| compound | space group | case | theory | D(E) averaged from about 0.4 eV below to about 0.4 eV above EF [states/eV per atom] | spin polarisation in the vicinity of the Fermi level [%] | total spin moment per cell [μ_B] | highest spin magnetic moment among all atomic sites [μ_B] |
|---|---|---|---|---|---|---|---|
| scandium vanadium rhodium boride Sc2VRh5B2 | P4/mbm | Mo_V, on 1 of 4 sublattice sites | r²SCAN+rVV10 | 0.417 | 28.13 | 5.768 | 1.646 |